DFT results

Calculations on Ag3Cu3Sn2 [Pm, no. 6] (+0.75% biaxial strain in the (001) plane) with GGA-PBEsol yield a longest distance from Sn to its first shell of neighbours of 3.220 Å and a strain normal to the (001) plane of -1.253 %.